Relaxed structures from a DFT study of these cases:
- an O vacancy with added F near the interface of monoclinic HfO2(001) on amorphous SiO2
- an O vacancy near the interface of monoclinic HfO2(001) on amorphous SiO2

They can include metastable forms and reference structures, such as a clean host or a free molecule. Learned potentials proposed many of the starting structures, and made any amorphous part.

A periodic cell (Hf50O178Si39), relaxed in r2SCAN:
267
Lattice="11.4649 0 0 0.1224 11.5557 0 0 0 26.6217" pbc="T T T"
O 2.802 8.663 0.041
O 10.408 1.823 0.14
O 7.937 8.736 0.133
O 1.129 6.796 0.175
O 3.624 11.267 0.153
O 6.125 4.173 0.285
O 9.756 5.497 0.495
O 7.357 0.352 0.644
O 0.547 9.395 0.559
O 5.337 7.078 0.652
Hf 7.977 4.306 0.79
Hf 3.444 6.771 0.866
Hf 5.689 11.219 0.936
Hf 9.955 9.032 1.002
Hf 0.67 2.194 1.117
Hf 9.067 0.744 1.456
Hf 4.872 3.308 1.537
Hf 0.14 5.583 1.547
Hf 6.844 7.744 1.634
Hf 2.392 10.078 1.558
O 3.603 4.88 1.724
O 1.227 0.322 1.78
O 8.284 2.685 1.88
O 10.667 7.392 2.006
O 6.006 9.587 1.98
O 7.752 5.992 2.333
O 5.465 1.409 2.362
O 10.106 10.642 2.439
O 0.894 3.729 2.466
O 3.283 8.332 2.531
O 10.774 1.685 2.743
O 8.586 8.594 2.734
O 3.976 10.9 2.723
O 1.704 6.244 2.789
O 6.181 3.919 2.931
O 3.424 2.756 3.107
O 10.358 5.092 3.199
O 8.087 0.485 3.308
O 1.271 9.72 3.275
O 5.88 7.448 3.45
Hf 7.177 2.272 3.72
Hf 2.602 4.572 3.669
Hf 9.507 6.923 3.679
Hf 4.874 9.252 3.749
Hf 0.339 11.542 3.659
Hf 3.982 1.017 4.006
Hf 10.869 3.323 4.118
Hf 1.774 7.896 4.114
Hf 8.668 10.226 4.119
Hf 6.342 5.598 4.155
O 1.963 0.706 4.415
O 8.887 2.985 4.529
O 4.317 5.288 4.48
O 6.663 9.929 4.505
O 11.232 7.515 4.56
O 5.859 1.27 5.034
O 1.311 3.593 5.058
O 8.231 5.887 5.085
O 3.657 8.185 5.138
O 10.557 10.516 5.051
O 11.176 1.43 5.331
O 4.378 10.67 5.327
O 6.646 3.729 5.419
O 2.063 6.04 5.396
O 8.964 8.346 5.377
O 3.604 2.057 5.85
O 10.518 4.363 5.935
O 1.377 8.937 5.907
O 8.285 11.261 5.936
O 5.965 6.554 6.029
Hf 1.609 1.701 6.274
Hf 10.862 8.586 6.341
Hf 6.279 10.923 6.301
Hf 8.513 4.022 6.362
Hf 3.938 6.309 6.36
Hf 9.917 0.38 6.71
Hf 5.328 2.711 6.717
Hf 3.118 9.614 6.731
Hf 0.782 5.034 6.773
Hf 7.702 7.309 6.777
O 2.172 11.422 7.044
O 9.002 2.209 7.145
O 6.731 9.088 7.112
O 4.398 4.503 7.15
O 11.337 6.828 7.235
O 10.899 10.246 7.642
O 6.225 1.02 7.661
O 1.664 3.327 7.689
O 8.592 5.629 7.763
O 4.019 7.923 7.752
O 0.12 1.26 7.945
O 4.794 10.49 7.93
O 7.041 3.595 8.011
O 2.462 5.886 8.031
O 9.366 8.165 8.032
O 8.845 0.054 8.524
O 4.269 2.389 8.522
O 2.018 9.269 8.495
O 11.159 4.678 8.612
O 6.676 7.001 8.678
Hf 7.934 1.848 8.916
Hf 5.684 8.778 8.945
Hf 1.109 11.088 8.876
Hf 3.339 4.185 8.972
Hf 10.248 6.494 9.069
Hf 4.72 0.57 9.289
Hf 0.174 2.869 9.366
Hf 7.117 5.178 9.44
Hf 2.513 7.53 9.445
Hf 9.394 9.801 9.359
O 2.726 0.215 9.68
O 7.406 9.509 9.735
O 9.656 2.416 9.884
O 5.111 4.862 9.865
O 0.546 7.08 9.918
O 11.275 10.106 10.202
O 6.607 0.819 10.258
O 2.037 3.154 10.292
O 8.983 5.365 10.409
O 4.444 7.71 10.386
O 0.478 0.971 10.539
O 7.356 3.274 10.544
O 5.155 10.212 10.518
O 2.844 5.583 10.632
O 9.704 7.906 10.726
O 4.334 1.611 11.065
O 2.131 8.837 11.095
O 8.984 10.938 11.141
O 11.274 3.858 11.26
Hf 2.329 1.201 11.528
O 6.732 6.102 11.525
Hf 9.239 3.621 11.605
Hf 4.725 5.908 11.629
Hf 7.076 10.446 11.613
Hf 0.132 8.246 11.701
Hf 6.147 2.183 11.797
Hf 10.767 11.526 11.829
Hf 3.863 9.465 11.903
Hf 1.569 4.585 12.033
Hf 8.43 7.017 12.387
O 7.546 8.746 12.384
O 3.054 11.145 12.37
O 5.025 3.848 12.483
O 1.482 6.881 12.569
O 11.035 9.829 12.707
O 9.66 1.651 12.797
O 2.555 2.889 12.842
O 7.231 0.664 12.884
O 7.624 3.072 13.049
O 4.024 7.722 13.011
O 0.727 0.671 13.128
O 9.39 4.918 13.128
O 5.48 10.507 13.101
O 10.502 7.069 13.166
O 3.307 5.401 13.27
Si 4.012 3.101 13.541
O 4.783 1.593 13.61
Si 8.27 1.706 13.648
Si 2.731 6.892 13.594
O 0.508 4.782 13.667
Si 10.625 5.595 13.959
Si 5.046 0.049 14.254
O 1.628 9.845 14.267
O 8.095 6.924 14.371
Si 0.866 11.315 14.454
O 3.907 3.549 15.044
O 10.809 11.069 15.014
O 2.301 7.419 15.071
O 3.955 11.026 15.114
O 8.226 1.701 15.272
O 6.15 0.289 15.399
Si 1.61 8.817 15.536
O 8.961 9.158 15.488
O 10.497 5.472 15.574
O 1.55 0.44 15.708
Si 8.247 7.705 15.757
O 11.516 8.677 15.925
Si 10.348 9.821 15.956
Si 6.904 1.441 16.228
Si 2.914 11.14 16.328
O 6.024 2.808 16.412
O 6.794 7.9 16.417
Si 4.619 3.64 16.477
O 2.428 9.62 16.701
O 4.749 5.22 16.777
O 9.072 6.981 16.982
Si 10.308 5.951 17.109
O 10.204 10.402 17.441
O 3.552 3.008 17.497
O 3.418 0.349 17.596
O 7.219 0.856 17.699
O 0.175 6.691 17.668
O 4.604 7.777 17.663
Si 6.117 8.377 17.788
Si 4.221 6.221 17.946
O 6.35 9.966 17.859
O 10.047 4.773 18.239
O 2.645 6.114 18.195
Si 3.108 1.744 18.378
O 1.532 1.794 18.698
Si 7.059 11.15 18.704
Si 1.225 6.446 18.87
Si 10.081 10.648 19.017
O 6.684 7.768 19.198
O 5.025 5.722 19.258
O 10.79 0.416 19.405
O 8.495 10.763 19.359
O 4.034 1.815 19.687
Si 10.737 4.436 19.702
O 0.706 5.187 19.741
Si 0.404 1.531 19.835
O 1.316 7.727 19.841
O 10.759 9.419 19.822
O 5.988 11.458 19.867
O 10.998 2.875 19.98
Si 6.185 6.497 20.067
O 7.435 5.524 20.325
O 1.809 10.192 20.483
Si 0.682 9.018 20.556
Si 4.86 0.855 20.684
O 9.843 4.944 20.96
O 1.209 1.083 21.188
O 3.71 0.048 21.513
O 5.516 6.861 21.511
O 5.863 1.748 21.574
Si 8.366 5.079 21.569
Si 2.23 11.326 21.582
O 5.259 4.227 21.968
O 7.806 3.637 22.129
O 0.339 8.78 22.129
Si 6.31 3.059 22.38
Si 5.034 5.725 22.564
O 8.279 6.224 22.738
O 3.509 5.898 23.02
O 1.81 10.742 23.048
Si 0.672 9.635 23.466
O 5.979 5.783 23.885
O 6.164 2.587 23.952
Si 7.346 6.608 24.029
O 10.865 10.441 24.038
O 1.574 4.623 24.173
O 6.951 8.143 24.288
O 3.788 1.202 24.364
Si 3.067 5.16 24.403
O 9.291 1.022 24.539
O 10.961 3.02 24.465
O 8.276 10.246 24.516
O 3.975 3.834 24.596
O 1.177 8.6 24.602
Si 4.776 2.488 24.723
O 10.723 5.61 24.691
Si 9.626 11.012 24.895
Si 0.239 4.357 24.995
Si 9.757 2.35 25.307
O 8.166 6.147 25.362
Si 7.227 9.347 25.35
O 3.32 6.074 25.66
Si 9.75 6.362 25.723
O 8.608 3.351 25.756
O 5.943 10.161 25.846
Si 3.29 1.033 25.912
O 10.222 7.876 25.921
Si 1.259 8.3 26.181
O 2.004 1.862 26.294
O 4.684 1.998 26.371
O 9.844 10.844 26.506
O 0.503 4.131 26.611
